* UAs (Pm-3m), (110) surface plane, 9.8 Å slab: LDA net magnetization 1.25 μ_B/atom
* FeCoPt₄Ni₂ (I4/mmm), (100) surface plane, 3.8 Å slab: r2SCAN net magnetization 1.13 μ_B/atom
* IrCo3Ni (R3m): PBEsol net magnetization 1.16 μ_B/atom
* Ni3Zn (Pm-3m): PBEsol net magnetization 0.30 μ_B/atom
* Ir5CoAl4 (P4/mmm), (110) surface, 6.3 Å film: HISS net magnetization 0.22 μ_B/atom
* LuVO3 (Pnma), (100) surface, 8.3 Å film: PBEsol net magnetization 0.40 μ_B/atom
* VPtSSe₃ (Cm), two-dimensional structure, 2-layer-thick film: r2SCAN+D3(BJ) net magnetization 0.17 μ_B/atom
* EuMoO4 (I41/a), (001) surface, 5.8 Å film: r2SCAN net magnetization 1.17 μ_B/atom
* NaOsOCl₄ (C2/m), two-dimensional structure, 2-layer-thick film: v2-sregTM (remark: doubtful) net magnetization 0.07 μ_B/atom
* TlCrVI₆ (P312), (11-20) surface plane, 7.1 Å slab: LDA net magnetization 0.67 μ_B/atom
* ScCoPdAl (F-43m): r2SCAN net magnetization 0.25 μ_B/atom
* CrGaSe₃ (Cmc2₁): PBE0-1/3 net magnetization 0.60 μ_B/atom